DFT results

transition-state theory on HSE06-D3(BJ)//r2SCAN+rVV10 with a ωB97M-V cluster correction gives the etch step (*O)2SiF2 + F(g) → (*O)SiF3 + *O• (F• breaking the Si-O back bond, from the Si side) on α-quartz SiO2(0001) carrying 9.7 F per nm² (1.44 nm² cell) (remark: r2SCAN+rVV10 missed its lab check on barriers; semilocal DFT tends to lower or remove radicals' barriers) a common logarithm of the reaction frequency per free site in s⁻¹ at 25 °C, gas supplied at 1 Torr of -11.1, a common logarithm of the reaction frequency per free site in s⁻¹ at 250 °C, gas supplied at 1 Torr of -4.7 and a common logarithm of the reaction frequency per free site in s⁻¹ at 600 °C, gas supplied at 1 Torr of -1.3.